First-principles data

Compound & Space group & Case & Functional & Remark & Result \\
\hline
(111) face of TiN with a full O adlayer, one-third H-capped, occupying the positions of the missing next N layer & - & C atom (in C4H12N, which has no bond to the surface; bonded to 2 H and 2 C; one of 2 alike) of reacted BuNH2 (turned into C4H12N (with H from the slab, with no bond to the surface)), surface coverage 1.08 nm⁻² & PBEsol ΔSCF on r²SCAN+rVV10 geometries & not checked against measurements; an idealized termination; other products may be lower; the hole is probably overscreened in this small cell; a charge-transfer final state, so the main line may lie higher & core-level C 1s binding-energy shift (relative to C bonded to 2 H and 2 C in gaseous BuNH2, a mean over 2 such atoms, after adding the adsorbate-free surface's work function) -0.48 eV \\
wurtzite zinc oxide & P6_3mc & vanadium on the zinc site, global-minimum configuration found for each charge state & DD-r²SCAN & not checked against measurements & lowest principal value of the elastic dipole (positive if it expands the crystal) (charge +2, Fermi level at the valence band top) 4.2 eV; middle principal value of the elastic dipole (positive if it expands the crystal) (charge +2, Fermi level at the valence band top) 6.8 eV; highest principal value of the elastic dipole (positive if it expands the crystal) (charge +2, Fermi level at the valence band top) 7.6 eV \\
molybdenum phosphide (MoP) & P-6m2 & indium diffusion via vacancies, substitutional on the Mo site, paired with V_Mo & optB86b-vdW on r²SCAN geometries & the same calculation in r2SCAN missed its lab check; a structure wasn't relaxed in its final electronic state; a saddle isn't fully relaxed & activation energy of diffusion at a fixed vacancy concentration 3.57 eV \\
bare Au(111) surface & - & C atom (in C2H6Al; bonded to 3 H and Al; one of 2 alike) of the adsorbed product of the step AlMe3 → AlMe2* + Me*, surface coverage 0.86 nm⁻² & r²SCAN on r²SCAN+rVV10 geometries & the real surface's full reconstruction is left out; the product may have lower forms & Bader charge of C (ground state) -0.73 e; Bader charge of C (with the core hole, counting its charge) -1.37 e; adsorbate's gain of Bader electrons with the core hole (which overstates the charge transfer) 0.39 \\
wurtzite beryllium oxide & - & hydrogen interstitial, net magnetization 0 μB (q = +1), 1 μB (q = 0), metastable geometry for q = +1 & DD-r²SCAN & one charge is never the lowest (negative U); such values missed their lab check & vertical emission energy if radiative (electron capture at charge +1) 0.45 eV; vertical photoionization energy (electron release from charge 0) 9.12 eV; vertical emission energy if radiative (hole capture at charge 0) 2.59 eV; vertical photoionization energy (hole release from charge +1) 11.26 eV \\
Sr-Si co-doped h-BN-like GaN (4.17% Sr, 4.17% Si of cation sites), constrained to be planar & - & zero pressure, one Ga44Sr2Si2N48 SQS & GGA-PBEsol & not checked against measurements & energy relative to the wurtzite phase 458.6 meV per formula unit \\
TiSi2(001) (Strukturbericht C54, clean surface) & - & surface Ti atom (bonded to 8 Si, and to Cl of the adsorbate; 0.1 Å above the adsorbate-free surface's top heavy atom; one of 2 alike) beside intact adsorbed MoCl5, surface coverage 0.64 nm⁻² & RPBE ΔSCF on r²SCAN+rVV10 geometries & its lab check passed, but had no case like this; the thin slab distorts; the surface is metastable, as it has a lower form; at best metastable, as a reacted form is lower & core-level Ti 2p3/2 binding-energy shift (relative to the substrate's own line) 0.57 eV \\
α-Al2O3 & R-3c & Cl on O's site next to Si on Al's site, charge +1, spin 1/2, about C1 symmetry, nucleus: Si with 3 O at 1.68 to 1.73 Å and 1 Cl at 2.38 Å, part of the defect and with the most spin & r²SCAN on HSE06 geometries & this charge is never the stable one & net spin on the atom (in its Voronoi cell) 0.524 electrons \\
antipolar o-Hf0.5Zr0.5O2 (Pbca) with 3.12% anion-site N doping compensated by V_O on 1.56% of O sites & - & 0% biaxial strain relative to the polar phase's (001) plane, lowest-energy orientation for this phase, one Hf16Zr16O61N2 SQS cell & LDA & not checked against measurements & shortest edge of the pseudocubic cell 4.999 Å; middle edge of the pseudocubic cell 5.026 Å; longest edge of the pseudocubic cell 5.194 Å \\
Mo(C6H6)2 adsorbed on the Mo(321) surface precovered with 6.6 × 10^14 CO/cm² & - & lateral cell area: 1.67 nm² & r²SCAN+rVV10//rev-vdW-DF2 & the same calculation in rev-vdW-DF2 missed its lab check on clean surfaces; a bond is so stretched that an adsorbate may be little more than its pieces & adsorption energy (negative if bound) -3.82 eV \\
hydroxylated h-La2O3(0001) (10.0 OH nm⁻²) & - & band of the O-H stretch of OH bonded to three La (the higher in wavenumber of 2 such; 3 modes per cell) at the reacting site before the step O-H* + MoO2Cl2 → O-MoO2Cl* + HCl, A_cell = 1.2 nm² & GGA-PBEsol & such values missed their lab check in r2SCAN+rVV10; one of several forms of this termination & harmonic wavenumber (intensity-weighted mean) 3719 cm-1 \\
amorphous SiO2 with an amorphous Al2O3 overlayer & - & O atom (bonded to 3 Al at 1.76 to 1.92 Å; 2.5 Å from the defect's centre; 3.7 Å into the amorphous Al2O3 from the other interface) at interstitial H (charge -1; 5.4 Å into the amorphous Al2O3 from the interface) in a stack & HSE & one small model of the interface; includes a wider rearrangement of the stack; atoms move off their sites & intrinsic-atomic-orbital (IAO) charge of O (ground state) -0.89 e \\